Calculated properties

According to hybrid DFT (HSE06), cubic perovskite SrTiO3 has a calculated bandgap energy of 3.3 eV. When it is measured, the band gap is 3.2 eV (cubic perovskite).